Calculated properties

transition-state theory on HSE06-D3(BJ)//r2SCAN+rVV10 with a CCSD(T) cluster correction gives the reaction O-SiHCl2* + N2O → O-SiCl2(OH)* + N2 (oxidant's insertion; following O-H* + SiHCl3 → O-SiHCl2* + HCl; the grafted Si is bonded to one O of the surface) on α-cristobalite SiO₂(101) surface with 4.9 single silanol groups/nm² (cell area 1.63 nm²) (remark: not checked against measurements) a lg(k/s⁻¹) for passage over the barrier from the adsorbed state at 300 °C of -5.4 and a lg(k/s⁻¹) for passage over the barrier from the adsorbed state at 400 °C of -2.7.